{"compound": "trigonal CoRu5Mo", "space_group": "No. 156", "system": "W_Mo (next to 3 Co, 6 Mo and 3 Ru), W doping level: 16.7%", "method": "PBEsol", "lattice parameter a [angstrom]": 2.690, "unit-cell parameter c [angstrom]": 29.56, "average bond length at the dopant site (12 nearest neighbors) [angstrom]": 2.669, "ΔV/V (per-atom volumes) [%]": 0.098}
{"compound": "monoclinic RuGdSr2O6", "space_group": "No. 14", "method": "HISS", "remark": "not the ground state", "theoretical widest band gap in the vicinity of the Fermi level [eV]": 3.245, "theoretical energy gap between occupied and unoccupied states [eV]": 3.245, "maximum atom-resolved spin moment [Bohr magnetons]": 6.912}